Crystal, Space group, System, Theory, Result
Cs2NaCdF6, Fm-3m, -, PBEsol, K0 37 GPa
N4TaVZr2, No. 156, -, MACE-MPA-0 (machine-learned potential), modulus of rigidity (Hill average) 136.7 GPa; Young's modulus (Voigt–Reuss–Hill average) 348.3 GPa; stiffness matrix element C11 468.2 GPa; stiffness matrix element C12 154.1 GPa; stiffness matrix element C13 152.9 GPa; stiffness matrix element C33 453.8 GPa
Cl5FFr2GaNa, No. 107, +5.4% shear strain between [110] and [001], PBEsol, calculated direct band gap 2.937 eV
Au2GeLaSi, No. 107, -, PBEsol, min. optical phonon freq. at Γ (imag. as negative) 44.99 cm⁻¹